Calculated properties

HSE06 gives tetragonal intermetallic MgAu5Cu4 (110) (space group P4/mmm, no. 123) (9.0 Å thick film) a theoretical band gap of 0.00 eV. vdW-DF2 gives As_Si in anticotunnite Mg2Si (1 in every 16 substituted) (remark: doubtful: it includes the strain energy of another functional's geometry) a ΔE_sub of -1.28 eV. MACE-MPA-0 (machine-learned potential) predicts that rhombohedral intermetallic Hf3Nb3Sn2 (space group R-3, no. 148) has a C44 of 61.42 GPa, a highest zone-center phonon frequency of the computed cell of 178.8 cm^-1, a Poisson's ratio (Voigt–Reuss–Hill average) of 0.284, a longitudinal sound speed in the polycrystalline material of 4.120 km/s, a transverse acoustic velocity vT in polycrystalline form of 2.263 km/s and a θD^el of 276.2 K. LDA gives cubic intermetallic TiFeIrGa (110) (space group F-43m, no. 216) (10.5 Å thick film) a density of electronic states g(E) within roughly 0.2 eV on either side of the Fermi level of 0.674 states/eV per atom, a spin polarisation near the Fermi level of -44.77 % and a maximum spin magnetic moment on a single atom of 1.936 μB. r²SCAN+D3(BJ) predicts that an ultrathin sheet of monoclinic ZrMo2Se4Te2 (space group Cm, no. 8) (layer number N = 1) has a mean nearest-neighbour distance of 2.598 angstrom, an out-of-plane distance between the outermost atoms of 3.624 angstrom, a unit-cell parameter a of 3.494 angstrom and a b of 18.10 angstrom. r²SCAN+rVV10 predicts that Cl substituting for S in Ge6SSeTe4 (space group P3m1) (1 in 4) has a unit-cell parameter a of 4.095 angstrom, a lattice parameter c of 21.20 angstrom, a mean distance between the dopant and its 3 nearest neighbours of 2.883 angstrom and a ΔV_atom/V_atom of 0.957 %. As measured, undoped Cu2ZnGeS4 (stannite, I-42m) has a band gap of 2.25 eV (300 K, direct). HSE06 predicts that Sc substituting for Cu in stannite Cu2ZnGeS4 (space group I-42m) (1 in 8) has a theoretical largest energy gap near the Fermi level of 1.103 eV and a theoretical energy of the lowest unoccupied state relative to the highest occupied state of 0.000 eV. HSE06 predicts that Cu3Au-type MnPt3 (311) (3.5 Å thick film) (remark: doubtful: it includes the strain energy of another functional's geometry) has an E_surf of 1.99 J/m2.